Within DFT-PBE, CsZnBAsPO8 in No. 1 (remark: doubtful: it includes the strain energy of another functional's geometry) is found to have an energy of mixing ΔE_mix (reference states: CsZnBP2O8 and CsZnBAs2O8, both in space group P-1) of 3.558 meV/atom.